{"compound": "bare α-Al2O3 (0001) substrate", "system": "N atom (bonded to 2 H and N) of intact adsorbed N2H4, surface coverage 0.73 nm⁻²", "method": "HSE06 ΔSCF on r2SCAN+rVV10 geometries", "remark": "not checked against measurements", "N 1s binding energy minus that of N bonded to 2 H and N in gaseous N2H4 [eV]": -0.06}